Computed values

r²SCAN gives VZn8 in I4/mmm a resistivity times mean free path along worst axis of 21.0 ×10⁻¹⁶ Ω m².
r²SCAN gives LaRu2SiAs in I4mm a resistivity times mean free path along worst axis of 24.1 ×10⁻¹⁶ Ω m².
r²SCAN predicts that La2Y3Co2 in C2/m has a resistivity times mean free path along worst axis of 29.8 ×10⁻¹⁶ Ω m² and a spin polarisation of current of -18 %.
r²SCAN gives NiCuGa in Cm a resistivity times mean free path along worst axis of 9.68 ×10⁻¹⁶ Ω m².
r²SCAN predicts that Ga5Al2 in P4/mbm has a resistivity times mean free path along worst axis of 8.07 ×10⁻¹⁶ Ω m².
r²SCAN gives V2Ni3Pt in Pmm2 a resistivity times mean free path along worst axis of 48.2 ×10⁻¹⁶ Ω m².
r²SCAN predicts that Sc3Te2S2 in C2/m has a resistivity times mean free path along worst axis of 51.6 ×10⁻¹⁶ Ω m².
r²SCAN predicts that YCo in Pnma has a resistivity times mean free path along worst axis of 53.2 ×10⁻¹⁶ Ω m².
r²SCAN predicts that Ba2Au3Ga5 in Ibam has a resistivity times mean free path along worst axis of 29.2 ×10⁻¹⁶ Ω m².
r²SCAN predicts that PtAuGe3 in C2/m has a resistivity times mean free path along worst axis of 25.3 ×10⁻¹⁶ Ω m².
r²SCAN gives CaScMg in P4/nmm a resistivity times mean free path along worst axis of 227 ×10⁻¹⁶ Ω m².
r²SCAN+rVV10 predicts that Ag2GaGeSe4 in I-4 has a resistivity times mean free path along worst axis of 73.5 ×10⁻¹⁶ Ω m².
r²SCAN gives Ca3Cu2Au9 in Immm a resistivity times mean free path along worst axis of 30.3 ×10⁻¹⁶ Ω m².
r²SCAN predicts that PtAgZn2 in Pmmm has a resistivity times mean free path along worst axis of 11.6 ×10⁻¹⁶ Ω m².
r²SCAN predicts that hexagonal dicobalt germanide has a resistivity times mean free path along worst axis of 18.3 ×10⁻¹⁶ Ω m².
r²SCAN predicts that YbIrSi in Pnma has a resistivity times mean free path along worst axis of 40.6 ×10⁻¹⁶ Ω m².
r²SCAN gives Pd5InS in P4/mmm a resistivity times mean free path along worst axis of 20.5 ×10⁻¹⁶ Ω m².
r²SCAN gives BaAg3Zn in P63/mmc a resistivity times mean free path along worst axis of 17.4 ×10⁻¹⁶ Ω m².
r²SCAN predicts that PdAuSb4 in P21/c has a resistivity times mean free path along worst axis of 20.4 ×10⁻¹⁶ Ω m².
r²SCAN gives La7Ru2Ag2 in Cmmm a resistivity times mean free path along worst axis of 25.6 ×10⁻¹⁶ Ω m².
r²SCAN+rVV10 predicts that La4SiTe2S in P2/m has a resistivity times mean free path along worst axis of 40.3 ×10⁻¹⁶ Ω m².
r²SCAN predicts that Ba6Si2Bi in Immm has a resistivity times mean free path along worst axis of 213 ×10⁻¹⁶ Ω m² and a spin polarisation of current of -17 %.
r²SCAN predicts that CrNb4C2S4 in P2/m has a resistivity times mean free path along worst axis of 36.9 ×10⁻¹⁶ Ω m².
r²SCAN gives Sr2Pd4Zn3Ga in P-4m2 a resistivity times mean free path along worst axis of 26.9 ×10⁻¹⁶ Ω m².